r2SCAN ΔSCF on r2SCAN+rVV10 geometries predicts that an I atom (bonded to Si, and to Ga of the surface; one of 2 alike) of intact adsorbed SiH2I2 on clean GaN(10-10) surface (adsorbed at a surface density of 1.01 × 10¹⁴ per cm²) (remark: not checked against measurements; at best metastable, as a reacted form is lower) has a core-level I 3d5/2 binding-energy shift (relative to I bonded to Si in gaseous SiH2I2) of -0.21 eV, an initial-state part of the I 3d5/2 shift (relative to I bonded to Si in gaseous SiH2I2) of 1.34 eV and a final-state (screening) part of the I 3d5/2 shift (relative to I bonded to Si in gaseous SiH2I2) of -1.55 eV.
r2SCAN+rVV10 gives the reaction SiH2CH3* → SiH2* + CH3* (decomposition of an adsorbed fragment; the group's CH3 moves to a surface Si atom that is two bonds from its site, and its Si atom bonds to a surface Ge atom that is two bonds from its site) at the two atoms of one dimer (Si-SiH2CH3 and Si-H) on otherwise clean Si$_{0.5}$Ge$_{0.5}$(001)-(2×1) strained to the Si lattice constant (−2.0%) (lateral cell area of 2.36 nm²) (remark: not checked against measurements; one random arrangement of the alloy; the reference surface relaxed to a lower form) a reaction energy (to the product, at the best site found) of -0.54 eV.
r2SCAN ΔSCF on HSE06 geometries predicts that an added O atom (bonded to 2 Si at 1.59 to 1.78 Å with an angle of 134°; 0.5 Å into the amorphous Si4O5N2 from the interface) at a Si dangling bond (backed by three Si, a model of the Pb1 centre) with added O (charge -1; 0.2 Å into the Si from the interface) in a stack of Si(001)–Si$_4$O$_5$N$_2$ interface (remark: atoms' shifts narrowly missed their lab check; one small model of the interface) has a core-level O 1s binding-energy shift (relative to the mean line inside the amorphous Si4O5N2 without the defect) of -3.12 eV.
transition-state theory with Eckart tunneling on ωB97M-V//ωB97X-D3(BJ) gives the gas-phase ligand exchange Cu(iPr-amd) + SiH2Cl2 → CuH + SiHCl2N(C(CH3)(NCH(CH3)2))(CH(CH3)2) (iPr-amd: N,N'-diisopropylacetamidinate) (remark: not checked against measurements; overstated, as the saddle lies below the reactants) a log10 of the rate constant in cm³ molecule⁻¹ s⁻¹ (100 °C, high-pressure limit) of -15.9, a log10 of the rate constant in cm³ molecule⁻¹ s⁻¹ (200 °C, high-pressure limit) of -15.9, a log10 of the rate constant in cm³ molecule⁻¹ s⁻¹ (300 °C, high-pressure limit) of -15.9 and a log10 of the rate constant in cm³ molecule⁻¹ s⁻¹ (400 °C, high-pressure limit) of -15.9.
ωB97M-V/C-PCM//B3LYP-D4 gives the aqueous cleavage of the Si-C bond of SiF$_3$-CH$_2$Cl (a cluster model of a low-k film, as made or after a plasma) by water (model with 3 extra explicit waters, reacting associatively in pure water) (remark: this method missed its lab check; the change with temperature is unreliable) a log10 of the Eyring rate per bond in s⁻¹ (80 °C, in pure water) of -9.2 and a log10 of the Eyring rate per bond in s⁻¹ (160 °C, in pure water) of -6.7.
r2SCAN+rVV10 gives an N atom (in C4H13N2OSi; bonded to 2 C and Si; one of 2 alike) of the adsorbed product of the step O-SiH(NMe2)2* + H2O2 → O-Si(NMe2)2(OH)* + H2O (earlier: SiH(NMe2)3 binds at O-H and loses NMe2 as HNMe2) on α-cristobalite SiO2(101) with 4.9 single silanols per nm² (coverage 0.61 per nm²) (remark: the product may have lower forms) a bond length N-C of 1.45 Å, a bond length N-Si of 1.69 Å and a height above the adsorbate-free surface's top heavy atom of 2.6 Å.
ωB97M-V/C-PCM//B3LYP-D4 predicts that the aqueous cleavage of the Ge-O bond of GeF$_3$-OSi(OH)$_3$ (a cluster model of a silicate of Ge) by water (model with 3 extra explicit waters, reacting associatively in pure water) (remark: this method missed its lab check) has a Gibbs energy barrier at 25 °C (largest rise from the reactants or any minimum reached first) of 55.7 kJ/mol and a log10 of the Eyring rate per bond in s⁻¹ (25 °C, in pure water) of 3.0.
RPBE on rescaled r2SCAN geometries predicts that Ar trapped at a vacancy in Pd in Fm-3m (remark: not checked against measurements; run without spin, though r2SCAN would give the crystal moments; the small cell strains the interstitial, raising its energy) has a log10 of the vacancies per host atom needed to trap half of the Ar (100 °C) of -58.9, a log10 of the vacancies per host atom needed to trap half of the Ar (400 °C) of -32.1 and a log10 of the vacancies per host atom needed to trap half of the Ar (800 °C) of -19.6.
HSE06 predicts that substitutional silver on the hafnium site in ordered Hf$_{0.5}$Zr$_{0.5}$O$_2$ in Cmmm, No. 65 has an emission width at 300 K (electron capture at charge -2) of 0.70 eV.
r2SCAN gives an extra F atom in amorphous Cu50Ta50 (in one cell, at the most stable site, with nearby atoms Ta 2.14, Ta 2.17, Ta 2.24, Ta 2.53 Å away) (remark: a learned potential made the glass) a Bader charge of F of -0.84 e, a rough partial volume of F of 8.0 Å³ and a largest displacement of a host atom (one of Ta) of 0.54 Å.
PBEsol on HSE06 geometries gives a pair made of substitutional niobium on the hafnium site and substitutional zirconium on the hafnium site in monoclinic hafnia in P2$_1$/c, No. 14 (charge 0, spin 1/2, about C1 symmetry, nucleus: O with 1 Nb at 2.04 Å, 1 Zr at 2.04 Å and 1 Hf at 2.14 Å, 2.04 Å from the atom with the most spin) (remark: the sign means little, as η is near 1) a quadrupole coupling eQVzz/h of ¹⁷O of -1.16 MHz.
RPBE//r2SCAN+rVV10 gives the etch step *InCl + HCl(g) → *InCl-Cl + H (on 1 P), where Cl is shared with In (HCl splitting its H-Cl bond; once the site has reacted with 1 HCl) on clean InP(110) surface (A = 1.47 nm² per surface cell) (remark: not checked against measurements; a higher saddle may lie on the way; the product is barely a minimum; the saddle covers only a later part of the step; the saddle covers only part of the step) a reverse barrier of 0.08 eV.
HSE06 gives substitutional chromium on the boron site in zincblende boron arsenide (M$_{tot}$ = 3 μ_B at q = 0, M$_{tot}$ = 4 μ_B at q = -1) (remark: such values missed their lab check) an emission width at 0 K (hole capture at charge -1) of 0.12 eV.
HSE06 on r2SCAN geometries predicts that an O atom (bonded to 2 Ga and 2 Zn at 1.87 to 2.20 Å) in amorphous mixed oxide of indium, gallium and zinc in the atomic proportions 1:4:1 (quenched structure 4, no defects) (remark: such values missed their lab check; a learned potential made the glass) has a quadrupole coupling C_Q of ¹⁷O of -4.10 MHz.
r2SCAN gives an O atom (bonded to 1 Ga and 2 Zn; 3.03 Å from the defect) at interstitial H (charge -1; as H on metal; nearest metals Ga at 1.6 Å, Ga at 2.4 Å, Zn at 3.0 Å, Zn at 3.2 Å and Zn at 3.3 Å) in amorphous Ga-Zn oxide (Ga:Zn = 1:2) (remark: not checked against measurements; a learned potential made the glass; usually not the lowest form at this charge; includes a lasting rearrangement of the glass; without the cell's charged background, about 0.2 eV higher per unit of positive charge; with the core hole its sign may differ) an initial-state O 1s binding-energy shift (relative to its element's mean in the defect-free film) of -0.02 eV and an initial-state O 1s binding-energy shift (relative to the same atom without the defect) of -0.04 eV.
ωB97M-V//ωB97X-D3(BJ) gives gas-phase DEA of Mg(OH)(Me-amd) releasing the Me-amd⁻ anion and neutral Mg(OH) (Me-amd: N,N'-dimethylacetamidinato) (remark: not checked against measurements) a thermochemical threshold energy at 0 K of 2.68 eV.